Calculated properties

formula  symmetry  system  theory  remark  result
triclinic Li3Mg2Al7Sb4Te8  P1, no. 1  start: r²SCAN  G₀W₀@r2SCAN  -  least direct gap by G0W0 from r2SCAN 2.46 eV; excess of the least direct gap over the band gap by G0W0 from r2SCAN 0.00 eV
Ni8O7  P-3m1  -  r²SCAN  -  shear modulus 96 GPa; Young's modulus 248 GPa
tetragonal Ba2Mg2RuO2  I4/mmm, no. 139  -  r2SCAN+rVV10  -  density 5.66 g/cm³; energy above competing phases 262 meV/atom; cohesive energy 4.39 eV/atom; states at Fermi level 0.12 per eV per atom
hexagonal BeWN2  P63mc, no. 186  -  DD-r2SCANH with spin-orbit coupling  -  excess of the least direct gap over the band gap by DD-r2SCANH 0.11 eV
(212)-oriented tetragonal ZrInAl2 surface  P4/mmm, no. 123  -  r²SCAN  -  surface energy 1.03 J/m2
(20-1)-oriented monoclinic tungsten diarsenide surface  C2/m, no. 12  -  r²SCAN  -  adsorption energy of H by r2SCAN -0.18 eV; adsorption energy of OH by r2SCAN 0.05 eV; adsorption energy of H less that of OH by r2SCAN -0.24 eV
(101)-oriented orthorhombic ZrFeSi surface  Pnma, no. 62  -  RPBE  -  adsorption energy of N by RPBE -1.30 eV
orthorhombic Cu2IBr3  Imm2, no. 44  -  r²SCAN  the magnetic order is undecided  net magnetic moment 0.00 μB/atom